DFT results

Task: estimate the r2SCAN+U result for WAmMnKO₆ (P2₁, #4).
Answer: electrons per atom (filled shells, Am 5f) 6.2, band centre from the valence band top (filled shells, Am 5f) -0.65 eV, electrons per atom (filled shells, W 5d) 3.0, band centre from the valence band top (filled shells, W 5d) -5.86 eV, electrons per atom (filled shells, O 2p) 4.9 and band centre from the valence band top (filled shells, O 2p) -3.97 eV

Task: estimate the r2SCAN+rVV10 result for C₂₀H₁₄ClFeNO₂ (P1̄, #2).
Answer: electrons per atom (filled shells, N 2p) 3.2, band centre from the valence band top (filled shells, N 2p) -6.23 eV, electrons per atom (filled shells, H 1s) 0.7, band centre from the valence band top (filled shells, H 1s) -6.84 eV, electrons per atom (filled shells, Fe 3d) 6.7 and band centre from the valence band top (filled shells, Fe 3d) -0.58 eV

Q: What does r2SCAN meta-GGA give for Al₂Zn₄Ag₃ (C2/m, #12)?
A: The electrons per atom (filled shells, Ag 4d) is 9.8, the band centre from the Fermi level (filled shells, Ag 4d) is -5.86 eV, the electrons per atom (filled shells, Zn 3d) is 10, the band centre from the Fermi level (filled shells, Zn 3d) is -8.02 eV, the electrons per atom (filled shells, Al 3p) is 2.9 and the band centre from the Fermi level (filled shells, Al 3p) is -4.06 eV.

Task: estimate the r2SCAN meta-GGA result for AgBiGe2O6 (C2/c).
Answer: electrons per atom (filled shells, Ag 4d) 9.9, band centre from the valence band top (filled shells, Ag 4d) -1.65 eV, electrons per atom (filled shells, Bi 6s) 1.8, band centre from the valence band top (filled shells, Bi 6s) -8.38 eV, electrons per atom (filled shells, Bi 6p) 1.2 and band centre from the valence band top (filled shells, Bi 6p) -4.63 eV

Q: What does r2SCAN meta-GGA give for Al₃Zn₂Sr₃ (Cmcm, #63)?
A: The electrons per atom (filled shells, Zn 3d) is 10, the band centre from the Fermi level (filled shells, Zn 3d) is -7.38 eV, the electrons per atom (filled shells, Al 3p) is 3.1 and the band centre from the Fermi level (filled shells, Al 3p) is -1.81 eV.

Task: estimate the r2SCAN meta-GGA result for ZnPdCoTi (P4mm, #99).
Answer: electrons per atom (filled shells, Ti 3d) 2.9, band centre from the Fermi level (filled shells, Ti 3d) -2.48 eV, electrons per atom (filled shells, Co 3d) 7.9, band centre from the Fermi level (filled shells, Co 3d) -2.41 eV, electrons per atom (filled shells, Pd 4d) 9.4 and band centre from the Fermi level (filled shells, Pd 4d) -3.85 eV

Task: estimate the r2SCAN meta-GGA result for BiAg₂BaF₈ (Pmn2₁, #31).
Answer: electrons per atom (filled shells, Bi 6p) 0.9, band centre from the Fermi level (filled shells, Bi 6p) -5.08 eV, electrons per atom (filled shells, F 2p) 5.7 and band centre from the Fermi level (filled shells, F 2p) -3.73 eV

Task: estimate the r2SCAN meta-GGA result for Pb₂GaSe₂O₆BrF₂ (P2₁, #4).
Answer: electrons per atom (filled shells, O 2p) 4.8, band centre from the valence band top (filled shells, O 2p) -3.01 eV, electrons per atom (filled shells, F 2p) 5.6 and band centre from the valence band top (filled shells, F 2p) -3.57 eV